compound, symmetry, method, result
orthorhombic thorium tantalum oxide (Th₂Ta₂O₉), C222₁, HSE06 hybrid DFT, computed min. direct gap 4.95 eV; computed Eg (with SOC) 4.81 eV; computed smallest direct gap including spin–orbit coupling (SOC) 4.81 eV
monoclinic sodium chromium plutonium telluride (Na₃CrPu₂Te₆), C2/m, r2SCAN+rVV10, computed min. direct gap 0.09 eV; computed Eg (with SOC) 0.00 eV